Calculated properties

formula, system, method, remark, "log10 of the net rate per site in s⁻¹, ignoring competing reactions (150 °C)", "log10 of the net rate per site in s⁻¹, ignoring competing reactions (250 °C)", "log10 of the net rate per site in s⁻¹, ignoring competing reactions (350 °C)", "log10 of the net rate per site in s⁻¹, ignoring competing reactions (450 °C)"
a-SiO₂ (4.1 OH/nm²), "reaction imidazole → N2C3H3* + H* (by N-H scission, opening one of the surface's Si-O bonds), 1.45 nm² supercell, gas pressure 10 Pa", transition-state theory on HSE06-D3(BJ)//r2SCAN+rVV10, "r2SCAN+rVV10 missed its lab check on sticking probabilities; one patch of a glass that a learned potential made; the product can fall back, so it assumes a further step that takes 1 s; the slab has a lower form; with estimated vibrations", -17.1, -13.5, -13.5, -13.6
bare Ru(0001), "reaction OctPO3H2 → C8H18O3P* + H* (by C-H scission; OctPO3H2 = octylphosphonic acid), 1.57 nm² cell, gas at 10 Pa", transition-state theory on optB88-vdW//r2SCAN+rVV10, r2SCAN+rVV10 missed its lab check on sticking probabilities; assumes that the H is carried off; crowded by its periodic images; with estimated vibrations, 3.4, 4.2, 4.2, 4.1